Meep, on r²SCAN+U predicts that VMo2O6 (P42/mnm) has a wire-grid polarizer extinction ratio at 193 nm of 39.0 dB and a wire-grid transmission for the passed polarisation at 193 nm of 28 %.

Meep, on r²SCAN with the gap of HSE06 gives Zr3SnO8 (P1) a wire-grid polarizer extinction ratio at 193 nm of 13.4 dB and a wire-grid transmission for the passed polarisation at 193 nm of 20 %.

an index that was given by hand predicts that CaCo3V4O12 (Im-3) (gap: HSE06, wavelength: 193, period: 100, width: 30, height: 150) (remark: with an index that was given by hand) has a wire-grid polarizer extinction ratio at 193 nm of 22.5 dB, a wire-grid transmission for the passed polarisation at 193 nm of 28 %, a film RI at 193 nm of 1.74 and an Im(ñ) of the film at 193 nm of 1.33.

Meep, on r²SCAN with the gap of G₀W₀@r²SCAN predicts that La2MgO4 (Cmce) (gap: G0W0, wavelength: 193, period: 100, width: 30, height: 150) has a wire-grid polarizer extinction ratio at 193 nm of 0.9 dB and a wire-grid transmission for the passed polarisation at 193 nm of 90 %.

Meep, on r²SCAN with the gap of HSE06 predicts that neodymium scandate (Pnma) has a wire-grid polarizer extinction ratio at 193 nm of 4.2 dB and a wire-grid transmission for the passed polarisation at 193 nm of 60 %.

Meep, on r²SCAN+U with the gap of HSE06 gives alpha-copper(II) iodate a wire-grid polarizer extinction ratio at 193 nm of 34.6 dB and a wire-grid transmission for the passed polarisation at 193 nm of 27 %.

Meep, on PBEsol gives ullmannite-type PdSbS (P213) (gap: HSE06, wavelength: 193, period: 100, width: 30, height: 150) a wire-grid polarizer extinction ratio at 193 nm of 22.3 dB and a wire-grid transmission for the passed polarisation at 193 nm of 28 %.

Meep, on r²SCAN+rVV10 with the gap of HSE06 predicts that ZnIn2SnSb4 (I-42m) has a wire-grid polarizer extinction ratio at 193 nm of 11.7 dB and a wire-grid transmission for the passed polarisation at 193 nm of 29 %.

Meep, on r²SCAN+rVV10 gives Zr10In3Bi3 (P-62m) a wire-grid polarizer extinction ratio at 193 nm of 22.8 dB and a wire-grid transmission for the passed polarisation at 193 nm of 31 %.

Meep, on r²SCAN predicts that SmFeAl4 (P21/m) (gap: HSE06, wavelength: 193, period: 100, width: 30, height: 150) has a wire-grid polarizer extinction ratio at 193 nm of 14.1 dB and a wire-grid transmission for the passed polarisation at 193 nm of 31 %.

Meep, on r²SCAN+U with the gap of HSE06 predicts that Fe19Si12O48 (P-1) has a wire-grid polarizer extinction ratio at 193 nm of 11.4 dB and a wire-grid transmission for the passed polarisation at 193 nm of 48 %.

Meep, on r²SCAN+rVV10 gives LuPdP (Pnma) a wire-grid polarizer extinction ratio at 193 nm of 27.6 dB and a wire-grid transmission for the passed polarisation at 193 nm of 28 %.

Meep, on r²SCAN with the gap of HSE06 gives Sr2Ga2TaSbO10 (P2/c) a wire-grid polarizer extinction ratio at 193 nm of 18.9 dB and a wire-grid transmission for the passed polarisation at 193 nm of 35 %.

Meep, on r²SCAN+rVV10 predicts that Y3Zr2Sb3 (P63/mcm) has a wire-grid polarizer extinction ratio at 193 nm of 21.7 dB and a wire-grid transmission for the passed polarisation at 193 nm of 33 %.

Meep, on r²SCAN+rVV10 predicts that La3AlO (Pm-3m) has a wire-grid polarizer extinction ratio at 193 nm of 9.5 dB and a wire-grid transmission for the passed polarisation at 193 nm of 24 %.

Meep, on r²SCAN with the gap of HSE06 gives LiOsF6 (R-3) a wire-grid polarizer extinction ratio at 193 nm of 15.4 dB and a wire-grid transmission for the passed polarisation at 193 nm of 33 %.

Meep, on r²SCAN with the gap of HSE06 gives chalcopyrite copper aluminum diselenide (I-42d) a wire-grid polarizer extinction ratio at 193 nm of 59.6 dB and a wire-grid transmission for the passed polarisation at 193 nm of 16 %.

Meep, on r²SCAN predicts that LaNi3In6 (Pmmn) has a wire-grid polarizer extinction ratio at 193 nm of 11.0 dB and a wire-grid transmission for the passed polarisation at 193 nm of 28 %.

Meep, on r²SCAN with the gap of HSE06 predicts that Ca3In4O9 (Cmm2) has a wire-grid polarizer extinction ratio at 193 nm of 10.2 dB and a wire-grid transmission for the passed polarisation at 193 nm of 52 %.

Meep, on r²SCAN+rVV10 predicts that Bi4TeS2 (R-3m) has a wire-grid polarizer extinction ratio at 193 nm of 7.4 dB and a wire-grid transmission for the passed polarisation at 193 nm of 21 %.

Meep, on r²SCAN gives BaIr2In5 (Immm) a wire-grid polarizer extinction ratio at 193 nm of 16.2 dB and a wire-grid transmission for the passed polarisation at 193 nm of 28 %.

an index that was given by hand gives InAl2P3 (Cc) (gap: HSE06, wavelength: 193, period: 100, width: 30, height: 150) (remark: with an index that was given by hand) a wire-grid polarizer extinction ratio at 193 nm of 19.2 dB, a wire-grid transmission for the passed polarisation at 193 nm of 38 %, a film RI at 193 nm of 1.38 and an Im(ñ) of the film at 193 nm of 2.90.

Meep, on r²SCAN+U with the gap of HSE06 predicts that Sr4Mn3O10 (Cmce) has a wire-grid polarizer extinction ratio at 193 nm of 26.6 dB and a wire-grid transmission for the passed polarisation at 193 nm of 31 %.

Meep, on r²SCAN gives Ba3Ta2O7 (I4/mmm) a wire-grid polarizer extinction ratio at 193 nm of 33.1 dB and a wire-grid transmission for the passed polarisation at 193 nm of 28 %.

Meep, on r²SCAN+U with the gap of HSE06 predicts that Na2Cu5Si4O14 (P-1) has a wire-grid polarizer extinction ratio at 193 nm of 6.4 dB and a wire-grid transmission for the passed polarisation at 193 nm of 61 %.

an index that was given by hand predicts that Lu2Mn2O7 (Fd-3m) (gap: HSE06, wavelength: 193, period: 100, width: 30, height: 150) (remark: with an index that was given by hand) has a wire-grid polarizer extinction ratio at 193 nm of 28.2 dB, a wire-grid transmission for the passed polarisation at 193 nm of 31 %, a film RI at 193 nm of 2.00 and an Im(ñ) of the film at 193 nm of 1.01.

Meep, on r²SCAN+rVV10 gives La10Si8O3 (P6/mmm) a wire-grid polarizer extinction ratio at 193 nm of 17.4 dB and a wire-grid transmission for the passed polarisation at 193 nm of 28 %.

Meep, on r²SCAN predicts that Sc3RhZn2 (Cmmm) has a wire-grid polarizer extinction ratio at 193 nm of 14.3 dB and a wire-grid transmission for the passed polarisation at 193 nm of 29 %.

Meep, on r²SCAN with the gap of HSE06 predicts that chalcopyrite cadmium silicon arsenide has a wire-grid polarizer extinction ratio at 193 nm of 20.5 dB and a wire-grid transmission for the passed polarisation at 193 nm of 33 %.

Meep, on r²SCAN predicts that UIrAl (P-62m) has a wire-grid polarizer extinction ratio at 193 nm of 21.8 dB and a wire-grid transmission for the passed polarisation at 193 nm of 32 %.

Meep, on r²SCAN+rVV10 predicts that Nd3AsSe2 (Immm) (gap: HSE06, wavelength: 193, period: 100, width: 30, height: 150) has a wire-grid polarizer extinction ratio at 193 nm of 25.7 dB and a wire-grid transmission for the passed polarisation at 193 nm of 29 %.

Meep, on r²SCAN gives L12 MnPd3 a wire-grid polarizer extinction ratio at 193 nm of 9.0 dB and a wire-grid transmission for the passed polarisation at 193 nm of 23 %.